DFT results

| crystal | symmetry | functional | remark | enthalpy of mixing ΔH_mix from the P-3m1 end members NbSe2 and NbS2 [meV atom⁻¹] |
|---|---|---|---|---|
| ordered NbSe0.75S1.25 | Cm | rev-vdW-DF2 | doubtful: it includes the strain energy of another functional's geometry | -0.281 |